First-principles data

TiLiCs2Cl6 in P-3m1 by SevenNet-0 (machine-learned potential) → frequency of the lowest Γ-point optical mode (negative values denote imaginary frequencies) 26.10 cm^-1
Cd3Mg5 in Cmmm by MACE-MPA-0 (machine-learned potential) → frequency of the lowest Γ-point optical mode (negative values denote imaginary frequencies) 43.73 cm^-1
Sc4P3Bi in Pm-3m by SOGGA11 → frequency of the lowest Γ-point optical mode (negative values denote imaginary frequencies) 69.88 cm^-1
Pd2ZrSi3 in I4/mmm by MACE-MPA-0 (machine-learned potential) → frequency of the lowest Γ-point optical mode (negative values denote imaginary frequencies) -143.2 cm^-1
ScHf2N in R3m by PET-OMAD-S (machine-learned potential) → frequency of the lowest Γ-point optical mode (negative values denote imaginary frequencies) 103.6 cm^-1
Nb2Mg2O7 in C2/m by GGA-PBEsol → frequency of the lowest Γ-point optical mode (negative values denote imaginary frequencies) 31.95 cm^-1, onset energy of strong light absorption (abs. coeff. 10/μm) 4.024 eV, reflectance (589 nm) 13.29 %, RI at 589 nm 2.147, 589 nm extinction coefficient 0.000, RI at 193 nm 2.456
SnNb3O6 in P6_322 by MACE-MPA-0 (machine-learned potential) → frequency of the lowest Γ-point optical mode (negative values denote imaginary frequencies) 23.15 cm^-1
ZnCu2AgSc4 in R-3m by GGA-PBEsol → frequency of the lowest Γ-point optical mode (negative values denote imaginary frequencies) 74.70 cm^-1
Ge2Si2C in Imm2 by PET-OMat-S (machine-learned potential) → frequency of the lowest Γ-point optical mode (negative values denote imaginary frequencies) 76.56 cm^-1
Al3Cu2Pt3Rh in Pmm2 by MACE-MPA-0 (machine-learned potential) → frequency of the lowest Γ-point optical mode (negative values denote imaginary frequencies) -147.4 cm^-1
SrAg2GeSi in I4mm by PET-OMat-S (machine-learned potential) → frequency of the lowest Γ-point optical mode (negative values denote imaginary frequencies) 78.86 cm^-1
Ca2PbBr6 in P-31m by PET-OMat-S+D3(BJ) (machine-learned potential) → frequency of the lowest Γ-point optical mode (negative values denote imaginary frequencies) 12.07 cm^-1
Zn4Pt5Fe in P4/mmm by GGA-PBEsol → frequency of the lowest Γ-point optical mode (negative values denote imaginary frequencies) 42.71 cm^-1
Os2LuGe2 in I4/mmm by MACE-MPA-0 (machine-learned potential) → frequency of the lowest Γ-point optical mode (negative values denote imaginary frequencies) 45.76 cm^-1
Ni3PtGe2Si2 in Pm by MACE-MPA-0 (machine-learned potential) → frequency of the lowest Γ-point optical mode (negative values denote imaginary frequencies) 79.96 cm^-1
InGa4P3Bi2 in R3m by MACE-MPA-0 (machine-learned potential) → frequency of the lowest Γ-point optical mode (negative values denote imaginary frequencies) 24.97 cm^-1